Calculated properties

Formula & Symmetry & Method & Average first-shell bond length around the Pt site [Å] \\
\hline
Pt$_{7}$NiGe$_{4}$ & C2/m & GGA-PBEsol & 2.876 \\